First-principles data

Within binary-encounter-Bethe (BEB) theory on G0W0 levels//ωB97X-D3(BJ), gaseous GeMe(OMe)2 (name: dimethoxo(methyl)germanium) (remark: not checked against measurements) is found to have a total cross section for ionization by electron impact at 10 eV of 0.200 Å², a total cross section for ionization by electron impact at 12 eV of 0.740 Å², a total cross section for ionization by electron impact at 15 eV of 2.17 Å², a total cross section for ionization by electron impact at 20 eV of 5.73 Å², a total cross section for ionization by electron impact at 30 eV of 11.0 Å² and a total cross section for ionization by electron impact at 50 eV of 15.4 Å².
Ni(iPr-amd) adsorbed on Al-terminated NiAl(100) (iPr-amd: N,N'-diisopropylacetamidinate) was studied in rev-vdW-DF2, where its longest C-N bond length in the adsorbate equals 1.52 angstrom.
The band of the O-H stretch of hydrogen-bonded OH bonded to Ge (the lower in wavenumber of 2 such; one mode per cell) at the reacting site after the step Ge-O-H* + Hf(NMe2)4 → Ge-O-Hf(NMe2)3* + HNMe2 (earlier: GeCl4 binds at O-H and loses Cl as HCl, then H2O replaces the grafted group's Cl with OH, releasing HCl (three times)) on α-cristobalite SiO2(101) with 4.9 single silanols per nm² (1.6 nm² cell) was studied in PBEsol (remark: such values missed their lab check in r2SCAN+rVV10; the product may have lower forms), where its harmonic vibrational wavenumber ν̃ equals 2631 cm^-1.
adsorbed Ti(C6H6)2 on the silicon-terminated (111) surface of C54-phase TiSi2 already bearing 13.2 hydrogen adatoms per square nanometer (1.82 nm² cell) was studied in optB88-vdW//rev-vdW-DF2 (remark: the same calculation in rev-vdW-DF2 missed its lab check on clean surfaces; the surface itself rearranges; the layer rearranges into a lower form than its reference; the layer has a lower arrangement that the search missed; the search may have missed a lower arrangement of the layer; may include a further rebuilding of the surface; it binds differently on the clean surface), where its adsorption energy relative to that on the clean surface (positive = destabilized) equals 0.22 eV.
Within r²SCAN on r²SCAN+rVV10 geometries, intact adsorbed CH3F on HfO2(-111) (monoclinic, hydroxylated, 2.3 terminal OH nm⁻² + 2.3 bridging OH nm⁻²) (coverage 0.76 per nm²) is found to have a change in the vacuum energy level from the adsorbate-free to the adsorbate-covered surface of -0.37 eV.
Within PBEsol ΔSCF on r²SCAN geometries, the phosphorus-phosphorus pair (P_In–P_In) in In1 P1 (charge +2, atom: In with 4 P at 2.53 to 2.65 Å, 4.1 Å from the defect) (remark: such values missed their lab check, which had only other elements; one k-point can split like atoms by about 0.3 eV) is found to have an EB(In 3d) − EB(In 3d, perfect crystal) of 0.65 eV.
Ti diffusion along the coincidence-site-lattice interface between Cu(111) and Ta-terminated WC-structured TaN(0001) (matched at 4:3 surface cells, rotated by 30°, TaN strained by -0.6% and -0.6%) was studied in PBEsol (remark: the same calculation in r2SCAN missed its lab check; an idealized interface), where its energy of substitutional Ti relative to the lowest-energy Ti configuration there equals 0.00 eV and its substitutional titanium–copper vacancy pair energy relative to the most stable titanium state there equals 0.59 eV.
The vacancy-antimony pair (V_Sn–Sb_Sn) in cassiterite (SnO2) (charge -2, spin 1/2, about C1 symmetry, nucleus: O with 3 Sn at 2.07 to 2.09 Å, 2.62 Å from the atom with the most spin) was studied in DD-PBE0 on HSE06 geometries (remark: not fully relaxed), where its a_iso(¹⁷O) equals -12.9 MHz, its ¹⁷O anisotropic HFCC A_aniso (A∥ = A_iso + 2A_aniso) equals -12.1 MHz, its eQV_zz/h at the ¹⁷O nucleus equals 5.80 MHz and its net spin within the atom's Voronoi cell equals 0.065 electrons.
Within PBE0-D3(BJ)//ωB97X-D3(BJ), the entrance-channel complex of the gas-phase AlFI2 + HI → AlI3 + HF protolysis (singlet) (remark: not checked against measurements) is found to have an enthalpy minus the summed enthalpies of the isolated reactants, all at 298 K of -36.3 kJ mol⁻¹.
the gas-phase reaction GaH2(C2H5) + H2 → GaH3 + C2H6 was studied in ωB97X-D3(BJ), where its length of the first reactant's gallium–carbon bond undergoing reaction equals 1.97 angstrom, its Mayer bond order of the reacting Ga-C bond in the first reactant equals 1.01, its net charge on the Ga atom in reactant 1 by Hirshfeld partitioning equals 0.42 e, its second-reactant H-H bond length for the bond that reacts equals 0.76 angstrom and its Mayer bond order (MBO) of the second reactant's reacting H–H bond equals 1.00.
A C atom (in C2H5Zn; bonded to 3 H and C) of reacted ZnEt2 (split into C2H5Zn (on O) and C2H5 (on Zn)) on hydroxylated wurtzite ZnO(0001), with 5.6 bridging OH per nm² (coverage 0.92 per nm²) was studied in PBEsol ΔSCF on r²SCAN+rVV10 geometries (remark: its lab check passed, but had no case like this; the slab has an unscreened polarization field; the slab's own field lowers the top's lines by roughly 0.2 eV against the substrate's; other products may be lower), where its C 1s binding energy (referenced to the vacuum level of the adsorbate-free surface, calibrated to one measured line) equals 288.18 eV.
The ligand transfer F* + SiCl4 → Cl* + SiFCl3, which hands Cl to a top In atom (originally bonded to 6 F; already with 2 Cl in place of as many F) on InF3(01-12) slab (1.17 nm² cell) was studied in ωB97M-V//r²SCAN+rVV10 (remark: r2SCAN+rVV10 missed its lab check on barriers; a higher saddle may lie on the way; the saddle covers only a later part of the step), where its ΔE‡ relative to the adsorbed state equals 1.35 eV, its transition state energy with respect to the separated reactants equals 0.89 eV and its effective barrier including desorption, defined as the largest rise from any state to a later state equals 1.35 eV.
sulfur diffusion along the (11-24)[1-100] symmetric tilt grain boundary in hexagonal close-packed ruthenium was studied in PBEsol (remark: the same calculation in r2SCAN missed its lab check), where its energy of substitutional S relative to the lowest-energy S configuration there equals 0.14 eV, its substitutional sulfur–ruthenium vacancy pair energy relative to the most stable sulfur state there equals 1.39 eV and its ΔE_int for S (interstitial or interstitialcy, relative to the most stable S state there) equals 0.00 eV.
Within r²SCAN+rVV10, the etch step (*Ge)2(*GeI)GeI + HF(g) → (*Ge)2GeIF + *GeHI (HF breaking the Ge-Ge dimer bond) on Ge(100)-(2×1) slab fully I-capped at the dimers, one I per dimer atom (1.28 nm² cell) is found to have a length of the newly formed Ge-F bond in the product of 1.77 angstrom and a length of the newly formed Ge-H bond in the product of 1.57 angstrom.
An O atom (bonded to 2 In and 1 Zn; 3.59 Å from the defect) at an O vacancy (charge 0; the missing O was bonded to 1 In, 2 Ga and 1 Zn; nearest metals In at 1.6 Å, Ga at 1.6 Å, Ga at 2.7 Å, Zn at 3.1 Å and Ga at 3.2 Å) in amorphous oxide with a metal composition of In:Ga:Zn = 3:2:1 was studied in LAK on r²SCAN geometries (remark: such values missed their lab check; a learned potential made the glass; the structure isn't a minimum in HSE06), where its ¹⁷O QCC (C_Q) equals 4.62 MHz.
an adsorbed Ta monomer at a type-B step (triangular microfacet) on Al(111) was studied in r²SCAN+rVV10 (remark: this method missed its lab check on barriers; the adatom is metastable, as it's lower once it enters or rearranges the surface; it may sink or react before it hops; the adatom is partly embedded, or the surface buckles under it), where its ledge diffusion barrier, hopping at the foot of the step equals 0.257 eV.